According to HSE06 (partly with r2SCAN force constants) + T-matrix, manganese at an interstitial site in C (No. 227) (charge +1) (remark: not checked against measurements; from a small supercell, whose images affect the defect strongly) has a frequency of resonant phonon scattering of 6.1 THz. According to r2SCAN+rVV10, the reaction La* + 3 Cl* + 2 PMe3(g) → La vacancy + LaCl3(PMe3)2(g) at a top La atom (originally bonded to 8 Cl) on LaCl3(10-10) (1.96 nm² cell) (remark: not checked against measurements) has a ΔE_overall per atom removed of 2.69 eV. At the hybrid DFT (HSE06) level, interstitial oxygen complexed with silicon-site carbon in alpha-quartz SiO2 (in its lowest form at each charge) (remark: not checked against measurements) shows a relaxation volume (charge state +1, electron reservoir at the VBM) of -9.5 Å^3 and a trace of the relaxation volume tensor for q = +1, E_F at the CBM of 7.4 Å^3. At the one-shot HSE06 on r2SCAN+rVV10 orbitals and geometries level, a free-standing HfO2 slab (parent phase: polar orthorhombic Pca21, orientation: (111), cation layers: 3) (polar axis c, with 4 H2O taken up on each face per 45 Å² cell) (remark: this method missed its lab check; some molecules are loosely bound and turn easily; sensitive to the arrangement of H; the k-mesh can miss a band edge) shows an ionization energy from the bulk VBM at the positive polar surface of 6.27 eV and an ionization energy from the bulk VBM at the negative polar surface of 8.73 eV. At the DFT (r2SCAN) level, an O atom (bonded to 1 Ga and 2 Zn at 1.86 to 1.98 Å) in amorphous InGaZnO4 of low density (5.53 g/cm³) (defect-free, quenched sample 5) (remark: such values missed their lab check; a learned potential made the glass) shows a nuclear quadrupole coupling constant C_Q of ¹⁷O of 4.91 MHz and an EFG tensor asymmetry of 0.42. At the TASK level, an Si2=N• dangling bond near the Si3N4/polar Al0.25Ga0.75N interfaces (3.3 Å into the amorphous Si3N4 from interface 1, the metal face, (0001), of Al0.25Ga0.75N against Si3N4) (remark: one site in one model; one charge is only metastable; the glass itself may hold the carrier; the defect moves or rebonds away from this site; the same calculation in HSE06 missed its lab check) shows an energy of the 0/-1 transition level relative to the valence-band edge of Al0.25Ga0.75N of 0.29 eV. According to TASK, C_O+F near the a-SiO2/a-InGaZnO4 interface (model 2) (4.0 Å into the amorphous InGaZnO4 from interface 1) (remark: one site in one model; shallow levels aren't counted; includes a wider rearrangement of the stack) has a preferred charge state for a Fermi level at the valence band top of amorphous InGaZnO4 of 3 e and a charge state of lowest formation energy at the conduction band minimum of amorphous InGaZnO4 of 1 e. At the transition-state theory on optB88-vdW//r2SCAN+rVV10 level, the reaction Ru(tmm)(CO)3 → Ru(tmm)(CO)2* + CO (Ru(tmm)(CO)3 = tricarbonyl(trimethylenemethane)ruthenium) at a full inhibitor layer of butanethiol (bound by BuSH + OH* → C4H9S* + H2O; 3.0 per nm²) on hydroxylated m-ZrO2(-111) with 4.5 bridging OH/nm² (1.33 nm² cell, gas at 10 Pa) (remark: not checked against measurements; a spectator ligand has slipped on or left its metal; an unconfirmed saddle; the separated products may be too high; with estimated vibrations) shows a log10 of the site-normalised net rate (s⁻¹) at 150 °C, parallel reactions not considered of -12.9, a log10 of the site-normalised net rate (s⁻¹) at 250 °C, parallel reactions not considered of -10.3 and a log10 of the site-normalised net rate (s⁻¹) at 350 °C, parallel reactions not considered of -8.6. According to rev-vdW-DF2 on r2SCAN+rVV10 geometries, the reaction Si-O + H2O → Si-OH + H-O of one molecule with one Si-O bond in Zn2SiO4 with an amorphous structure (lowest found in a search over such bonds) (remark: barely checked against measurements; a learned potential made the glass; probably about 0.2 eV too low, to judge by coupled cluster on molecules; the search is unsure in glasses with a metal; the molecule may have easier ways to react) has a transition-state energy relative to the gas-phase molecule and pristine glass of -0.02 eV. At the harmonic transition-state theory on RPBE//rev-vdW-DF2 level, the reaction Rh(acac)(cod)* → Rh(CH3C(O)CHC(CH2)O)(cod)* + H* on Rh(111) precovered with 5.1 H per nm² (1.57 nm² cell, acac: acetylacetonate, cod: 1,5-cyclooctadiene) (remark: may be too fast, as any rise to the separated fragments isn't counted; the reactant is unbound in this method, so this means little) shows a base-10 logarithm of the forward reaction rate constant in s⁻¹ at 200 °C of 8.1, a base-10 logarithm of the forward reaction rate constant in s⁻¹ at 300 °C of 8.9 and a base-10 logarithm of the forward reaction rate constant in s⁻¹ at 400 °C of 9.5. At the DFT (r2SCAN) level, Sc3P2 (No. 62) (r2SCAN structure, axes b < a < c) shows an average carrier speed at the Fermi level of 2.42 ×10⁵ m/s. At the r2SCAN+rVV10 level, the etch step (*Si)2(*SiH)SnF + HF(g) → (*Si)(*SiH)SnF2 + *SiH (HF breaking the Sn-Si back bond; Sn in place of the reacting Si atom) on hydrogen-passivated Si(100)-2×1 surface with one hydrogen atom on each dimer atom (1.18 nm² cell) (remark: not checked against measurements) shows an E_ads of the reactant (negative if bound) of -0.64 eV and a product energy minus the sum of the isolated reactant energies of -0.11 eV. At the ωB97M-V/SMD//B3LYP-D4 level, the second TS of F⁻-induced Ge–O bond scission in aqueous Ge(OGeH3)(OH)2-OGeH3 (a molecular model of GeO2) (3 further explicit waters, etchant at 1 mol/L, associative path; at this point: Ge-O breaks and 2 H transfers) shows a Ge(central)–O(leaving) Wiberg index of 0.37, an intrinsic atomic orbital (IAO) charge on the Ge center of 1.72 e and an IAO charge on the leaving O of -0.82 e. At the DFT (PBEsol) level, Hf5Ge3 (P63/mcm) (r2SCAN structure) shows a Sharvin conductance per unit area through the (0001) plane of 0.392 ×10¹⁵ S/m², a Sharvin conductance per unit area through the (10-10) plane of 0.257 ×10¹⁵ S/m², a Sharvin conductance per unit area through the (11-20) plane of 0.255 ×10¹⁵ S/m² and a Sharvin conductance per unit area through the (10-11) plane of 0.365 ×10¹⁵ S/m². According to LAK on r2SCAN geometries, an H atom (of a hydroxyl; nearest O at 0.992 and 1.63 Å; its O has In at 2.12 Å (which has 7 O), In at 2.18 Å (6 O)) at interstitial H (charge +1; as a hydroxyl; nearest metals In at 2.4 Å, In at 2.8 Å, Zn at 2.8 Å, In at 2.8 Å and In at 2.9 Å) in amorphous multicomponent oxide with In, Ga and Zn cations in a mole ratio of 3:1:1 (remark: such values missed their lab check, which had only other elements; a learned potential made the glass) has a ²H C_Q of 0.203 MHz and an EFG tensor asymmetry of 0.01. At the r2SCAN + harmonic transition-state theory level, Cl migration by the interstitial mechanism in Mo3Al (Pm-3n) (under 1 bar of Cl2, as if the solution stayed dilute and no compound formed) (remark: not checked against measurements) shows a log₁₀ of the permeability Φ (atoms m⁻¹ s⁻¹) at 100 °C of -73.6, a log₁₀ of the permeability Φ (atoms m⁻¹ s⁻¹) at 400 °C of -33.0 and a log₁₀ of the permeability Φ (atoms m⁻¹ s⁻¹) at 800 °C of -14.1. At the r2SCAN on r2SCAN+rVV10 geometries level, one triplet O2 molecule in glassy phosphosilicate network of composition Si32P4O74 with 0.125 P atoms per Si (remark: not checked against measurements; the glass is a bond-switching model; the search can miss sites where the gas takes an electron or reacts) shows an insertion energy at the most favorable site (from the gas phase, negative when bound, median across 5 cells) of -0.10 eV. At the hybrid DFT (HSE06) level, an oxygen vacancy complexed with oxygen-site carbon in ZrHfO4 (No. 7) (polar orthorhombic phase, Hf and Zr in alternate (001) planes, charge +1, spin 1/2, on the O site with 2 Hf and 2 Zr at a mean 2.19 Å and the O site with 2 Hf and 2 Zr at a mean 2.19 Å, about C1 symmetry, nucleus: Hf with 5 O at 2.04 to 2.20 Å and 1 C at 2.19 Å, 2.19 Å from the atom with the most spin) (remark: this charge is never the stable one; the isotropic part lacks core polarization) shows a ¹⁷⁷Hf isotropic hyperfine parameter a_iso of -22.0 MHz and a ¹⁷⁷Hf anisotropic hyperfine parameter b (A∥ = a + 2b) of 0.94 MHz. According to PBE0-D3(BJ)//ωB97X-D3(BJ), dissociative electron capture by gaseous SOF4 to give SF4 + O⁻ (remark: not checked against measurements) has a 0 K thermochemical limit for the reaction of 2.29 eV. According to r2SCAN (VASP), Al_Ag at the (111) intrinsic stacking fault in Ag (No. 225) (remark: this method missed its lab check; no larger than its uncertainty) has a Δγ per 1% of sites (dilute random solution estimate) of -0.7 mJ/m². According to ωB97M-V/SMD//B3LYP-D4, the second transition state in the aqueous cleavage of the Ge-O bond of GeCl2(OH)-OGeH3 (a cluster model of GeO2) by water (3 further explicit waters, in pure water, associative path; at this point: H transfer) has a Ge(central)–O(leaving) Wiberg index of 0.75, an intrinsic atomic orbital (IAO) charge on the Ge center of 1.45 e and an IAO charge on the leaving O of -0.91 e. At the r2SCAN ΔSCF on r2SCAN+rVV10 geometries level, a C atom (in C3H9Si; bonded to 3 H and Si, and to Mo of the surface; one of 2 alike) of the adsorbed product of the step SiHMe3 → SiMe3* + H* on bare Mo(110) (coverage 0.89 per nm²) (remark: its lab check passed, but had no case like this; the product may have lower forms) shows a C 1s core-level binding energy (CLBE, Fermi-level reference, aligned to one measured peak) of 283.92 eV. According to ωB97X-D3(BJ), gaseous SiH(NMe2)2 (name: bis(dimethylamido)hydridosilicon) has a center-to-ligand Si-H separation of 1.509 Å, a center-to-ligand Si-N separation of 1.724 Å, a min ∠H-Si-N of 103 degrees, a largest angle subtended at Si by H and N of 115 degrees and a θ_N-Si-N of 108 degrees. At the DFT (LDA) level, wurtzite AlN co-doped with Zn (8.33% of cation sites) and Zr (8.33% of cation sites) ((0001) film at 0% biaxial strain, one quasi-random Al40Zn4Zr4N48 cell) (remark: not checked against measurements) shows an open-circuit LA velocity along c, v_L^D of 9.45 km/s. At the harmonic transition-state theory on RPBE//rev-vdW-DF2 level, the conversion of Al(CH3CH(CH2)CH3)2* and Ti(CH3)Cl3* to Al(CH3CH(CH2)CH3)2Cl* and Ti(CH3)Cl2* on aluminum-terminated γ-TiAl(110) (remark: may include the slab's own magnetism; only an estimate, as no saddle converged) shows a log10 k_b (s⁻¹ per site, unit coverages) at 300 °C of 10.1. According to r2SCAN on r2SCAN+rVV10 geometries, one Kr atom in CH2-bridged OSG (SiCOH) with CH2 at 25% of the bridging sites (modeled as Si32C16O48H32) (remark: not checked against measurements; the glass is a bond-switching model) has a median permeation activation energy E_P (5 cells, maximum along the most favorable pathway through the glass, measured from the free gas) of 1.18 eV and a median diffusion barrier over 5 cells (highest point on the lowest-barrier path through the glass, relative to the lowest-energy site) of 1.22 eV. At the r2SCAN+rVV10 level, Ge dangling bond back-bonded to two Ge and one O near the Al2O3/Ge(001) interface (0.3 Å into the Ge from interface 2, the lower (001) face of Ge against Al2O3, total charge 0, reaction: Ge• + HF → Ge-F + H) (remark: one path at one site in one model; the released atom ends up bonded, not free; the start was held apart, and is no minimum; not checked against measurements) shows an energy of the final state relative to the initial state of -0.23 eV. At the transition-state theory on r2SCAN+rVV10 level, the reaction OH* + EtOH → OEt* + H2O (EtOH = ethanol) on OH/NH-covered β-Si3N4(0001), with 6.0 OH nm⁻² and 6.0 NH nm⁻² (1.50 nm² cell, gas at 10 Pa) (remark: this method missed its lab check on sticking probabilities; the slab has a lower form) shows a k_B T² d ln k/dT for the reaction from the adsorbed state at 250 °C of 2.10 eV, a log10 of the prefactor of the reaction from the adsorbed state in s⁻¹ at 250 °C of 12.0, a log k (base 10, k in s⁻¹) for the surface reaction from the adsorbed state at 250 °C of -8.2, a lg(k_rev/s⁻¹), T = 250 °C of -6.0 and a base-10 logarithm of the reactive sticking coefficient, 250 °C of -18.4. At the r2SCAN+rVV10 level, one Ir atom on free-standing pristine monolayer 1T-SnS2 (at the transition state for passing through) shows an absolute out-of-plane displacement from the sheet mid-plane of 0.22 Å, an atoms-in-molecules (AIM) charge on Ir of -0.33 e, a Hirshfeld spin population of Ir, N↑ − N↓ of 0.38 Bohr magnetons, a net magnetic moment (spin) of 1 Bohr magnetons, a shortest Ir-S distance of 2.12 Å and a shortest Ir-Sn distance of 2.46 Å. According to HSE06 ΔSCF, a Ga atom (bonded to 4 N at 1.84 to 1.97 Å; 1.8 Å from the defect's centre; 1.5 Å into the GaN from the interface at the N face (000-1) of GaN) at an N dangling bond (backed by three Ga) (charge -1; 1.0 Å into the GaN from the interface at the N face (000-1) of GaN) in a stack of slab of GaN with SiO2-covered polar faces (remark: atoms' shifts narrowly missed their lab check; one small model of the interface) has a defect-induced shift in the Ga 2p binding energy of the same atom of -1.07 eV. At the r2SCAN+rVV10//rev-vdW-DF2 level, the reaction C6H6* → cyclo[CCHCHCHCHCH]* + H* on Si-terminated C54-TiSi2(111) precovered with 18.4 Si per nm² (1.36 nm² cell) (remark: the same calculation in rev-vdW-DF2 missed its lab check on clean surfaces' barriers; the surface itself rearranges; the layer rearranges into a lower form than its reference; the layer is metastable; only an estimate, as no saddle converged; it binds differently on the clean surface) shows a coverage-induced shift of the transition-state energy from its clean-surface value, both relative to the gas phase of -0.71 eV. At the DFT (r2SCAN) level, cleavage on the (0001) plane of SiC (P63mc) (4H polytype, cut between atomic planes 1.89 Å apart, with Si outermost on one side and C on the other) (remark: on a k-mesh that may miss the band edges) shows a calculated band-gap energy at an unrelaxed cleavage opening of 0.15 Å of 2.46 eV, a calculated band-gap energy at an unrelaxed cleavage opening of 0.3 Å of 2.16 eV, a calculated band-gap energy at an unrelaxed cleavage opening of 0.45 Å of 1.86 eV, a calculated band-gap energy at an unrelaxed cleavage opening of 0.52 Å of 1.73 eV, a calculated band-gap energy at an unrelaxed cleavage opening of 0.6 Å of 1.58 eV and a calculated band-gap energy at an unrelaxed cleavage opening of 0.8 Å of 1.27 eV.